## Cu3Au-type HfRh3, (111)-oriented surface, 6.8 Å thick film
PBE results
vacuum work function: 4.66 eV

## CNVW (R3m), (11-20)-oriented surface, 9.0 Å thick film
PBEsol results
vacuum work function: 4.52 eV

## C2NbSc (R-3m), (10-10)-oriented surface, 5.5 Å thick film
AM05 results
vacuum work function: 3.57 eV

## MgCuAl2 (Cmcm), (001) surface, 14.1 Å film
PBEsol results
vacuum work function: 4.31 eV

## Ag3Sb (Pmmn), (100) surface, 7.2 Å film
PBE+D3(BJ) results
vacuum work function: 4.52 eV

## B2CoW2 (Immm), (100)-oriented surface, 4.7 Å thick film
PBEsol results
vacuum work function: 4.67 eV

## TiNbGe2Si2 (F222), (110) surface, 8.5 Å film
PBEsol results
vacuum work function: 4.19 eV

## Fe3NiP2 (Pmn21), (100)-oriented surface, 3.5 Å thick film
r2SCAN results
vacuum work function: 4.50 eV

## CrP2V (Imm2), (010)-oriented surface, 4.7 Å thick film
LDA results
remark: doubtful
vacuum work function: 4.90 eV

## B2FeNi (Pmc21), (010)-oriented surface, 3.9 Å thick film
LDA results
remark: doubtful
vacuum work function: 5.57 eV

## VO2 (Pnma), (001) surface, 16.8 Å film
PBEsol results
vacuum work function: 4.55 eV
experiment: VO2 (P21/c): work function = 4.81 eV

## SiTi (Cmmm), (010)-oriented surface, 10.5 Å thick film
PBE results
vacuum work function: 3.65 eV

## STeW (P63mc), free-standing 2D crystal, thickness of 3 layers
PBE+D3(BJ) results
remark: doubtful
vacuum work function: 3.00 eV

## NTa (P-62m), (10-10)-oriented surface, 16.5 Å thick film
AM05 results
vacuum work function: 3.87 eV
experiment: NTa (phase not stated): work function = 4.3 eV (film, approximate, gate metal)

## CaGa (Cmcm), (100)-oriented surface, 3.9 Å thick film
PW91 results
vacuum work function: 1.44 eV

## Hf2S6Ti, neutral V_Hf defect in a sheet, 36-atom supercell
PBEsol results
vacuum work function: 6.52 eV